DFT results

Nd2Ta2O7Cl2 [C2/m] by r2SCAN meta-GGA (remark: 4f moments left out) -> net magnetic moment μ 0.00 μ_B/atom
Ni6AlTe2 [I4mm, no. 107] by r2SCAN meta-GGA -> net magnetic moment μ 0.00 μ_B/atom
LuRuB2 [Pnma] by r2SCAN meta-GGA -> net magnetic moment μ 0.00 μ_B/atom
Chevrel-phase Mo3Se4 by r2SCAN meta-GGA -> net magnetic moment μ 0.00 μ_B/atom
IrS4 [P2_1/m, no. 11] by r2SCAN+rVV10 -> net magnetic moment μ 0.00 μ_B/atom
Fe7Au [Im-3m, no. 229] by r2SCAN meta-GGA -> net magnetic moment μ 2.47 μ_B/atom
Np2Ni3Si5 [Ibam, no. 72] by r2SCAN meta-GGA -> net magnetic moment μ 0.00 μ_B/atom
Zr3GeO8 [I-42m, no. 121] by r2SCAN meta-GGA -> net magnetic moment μ 0.00 μ_B/atom